| Crystal | Space group | Case | Method | Remark | Result |
|---|---|---|---|---|---|
| Si (elemental silicon) | - | Sb–vacancy pair (E center), charge 0, spin 1/2, about Cs symmetry, nucleus: Si with 4 Si at 2.34 to 2.38 Å, 5.92 Å from the atom with the most spin, mean of 2 alike | r2SCAN on HSE06 geometries | the ground state is unsure | ∫(ρ↑ − ρ↓) dV over the atom's Voronoi cell 0.020 electrons |
| 4H-carborundum | - | Si monovacancy paired with As replacing Si, 4H polytype, charge -1, spin 1, on the quasi-cubic site of Si and the quasi-cubic site of Si, about C1 symmetry, nucleus: Si with 4 C at 1.83 to 1.90 Å, 1.83 Å from the atom with the most spin, the higher in isotropic coupling's size of 2 such | HSE | - | ∫(ρ↑ − ρ↓) dV over the atom's Voronoi cell 0.006 electrons; integrated s spin density inside the atomic PAW sphere -0.004 electrons; l = 1 component of the spin population in the atom's PAW sphere -0.008 electrons; integrated d spin density inside the atomic PAW sphere 0.011 electrons |
| monoclinic hafnium dioxide | - | Ru at an interstitial site, charge -1, spin 1/2, about C1 symmetry, nucleus: Hf with 7 O at 2.06 to 2.32 Å and 1 Ru at 2.68 Å, 2.68 Å from the atom with the most spin | r2SCAN on HSE06 geometries | this charge is never the stable one | ∫(ρ↑ − ρ↓) dV over the atom's Voronoi cell 0.015 electrons |
| alpha-quartz SiO2 | P3221 | N on O's site next to P on Si's site, charge +1, spin 1/2, about C1 symmetry, nucleus: P with 3 O at 1.53 Å and 1 N at 1.62 Å, part of the defect, 1.62 Å from the atom with the most spin | r2SCAN on HSE06 geometries | - | ∫(ρ↑ − ρ↓) dV over the atom's Voronoi cell 0.004 electrons |